First-principles data

| crystal | system | method | remark | result |
|---|---|---|---|---|
| conversion of [Sb(OH)₃] to [Sb(H₃SiO₄)(OH)₂] in water with uptake of H₄SiO₄ and release of H₂O | ligand, in any protonation state: silicate | ωB97M-V/C-PCM//B3LYP-D4 with no outer waters | not checked against measurements, and ωB97M-V/SMD's mean absolute error on binding constants is 9.3 log units | base-10 logarithm of the equilibrium constant at 25 °C 0.2 |
| the aqueous equilibrium [Ge(OH)5]⁻ + C2H4O3 ⇌ [Ge(C2H2O3)(OH)3]⁻ + 2 H2O | ligand, in any protonation state: glycolate | PBE0-D3(BJ)/SMD//B3LYP-D4 with 12 explicit outer waters | not checked against measurements, and ωB97M-V/SMD's mean absolute error on binding constants is 2.5 log units | base-10 logarithm of the equilibrium constant at 25 °C 10.8 |
| ligand exchange between [Ta(C₂H₃O₂)(OH)₅]⁻ and C₂H₄O₂ yielding [TaO(C₂H₃O₂)₂(OH)₂(H₂O)]⁻ and H₂O in aqueous solution | ligand, in any protonation state: acetate | LC-ωPBE-D3(BJ)/SMD//B3LYP-D4 with no outer waters | not checked against measurements, and ωB97M-V/SMD's mean absolute error on binding constants is 9.3 log units | base-10 logarithm of the equilibrium constant at 25 °C 2.2 |
| conversion of [ReO₃(OH)(H₂O)] to [ReO₃(C₂H₄O₂)(OH)] in water with uptake of C₂H₄O₂ and release of H₂O | ligand, in any protonation state: acetate | ωB97M-V/SMD//B3LYP-D4 with no outer waters | not checked against measurements, and ωB97M-V/SMD's mean absolute error on binding constants is 9.3 log units | base-10 logarithm of the equilibrium constant at 25 °C -1.9; standard Gibbs free energy of reaction at 25 °C 10.8 kJ mol⁻¹ |
| the aqueous equilibrium [Ge(OH)5]⁻ + C2H5NO2 ⇌ [Ge(C2H3NO2)(OH)3]⁻ + 2 H2O | ligand, in any protonation state: acetohydroxamate | r²SCAN-D4/SMD//B3LYP-D4 with no outer waters | not checked against measurements, and ωB97M-V/SMD's mean absolute error on binding constants is 9.3 log units | base-10 logarithm of the equilibrium constant at 25 °C 5.8 |
| [Hf(OH)₆]2- + C₄H₆O₅ = [Hf(C₄H₃O₅)(OH)₃]2- + 3 H₂O (aqueous) | ligand, in any protonation state: L-malate | ωB97M-V/C-PCM//B3LYP-D4 with no outer waters | not checked against measurements, and ωB97M-V/SMD's mean absolute error on binding constants is 9.3 log units | base-10 logarithm of the equilibrium constant at 25 °C 26.7 |
| ligand exchange between [WO₂(C₂H₄NO₂)(OH)₂]⁻ and C₂H₅NO₂ yielding [WO₃(C₂H₄NO₂)(C₂H₅NO₂)]⁻ and H₂O in aqueous solution | ligand, in any protonation state: glycinate | r²SCAN-D4/SMD//B3LYP-D4 with 12 explicit outer waters | not checked against measurements, and ωB97M-V/SMD's mean absolute error on binding constants is 2.5 log units | base-10 logarithm of the equilibrium constant at 25 °C -0.4 |
| the aqueous equilibrium [TaO(OH)3(H2O)2] + C6H13NO4 ⇌ [Ta(C6H10NO4)(OH)2(H2O)] + 3 H2O | ligand, in any protonation state: bicinate | PBE0-D3(BJ)/SMD//B3LYP-D4 with 12 explicit outer waters | not checked against measurements, and ωB97M-V/SMD's mean absolute error on binding constants is 2.5 log units | base-10 logarithm of the equilibrium constant at 25 °C 7.4 |